PBEsol run on KNaHgF6 (space group P312) (remark: without LO-TO splitting) finished: highest zone-center phonon = 445 cm⁻¹